Calculated properties

Compound	Case	Method	Remark	Result
tausonite (SrTiO3)	Ru interstitial defect	r²SCAN	the spin is unsure; a lower state may be missing	unpaired electrons (charge +4) 2; unpaired electrons (charge +3) 3; unpaired electrons (charge +1) 1; unpaired electrons (charge 0) 0.0; local moment on the Ru atom (charge +4, in its PAW sphere) 1.39 μB; local moment on the Ru atom (charge +3, in its PAW sphere) 2.10 μB
Ti(CH3)Cl adsorbed on the N/Ti-terminated TiN(100) surface	-	rev-vdW-DF2	-	Ti-Cl bond length within the adsorbate 2.33 Å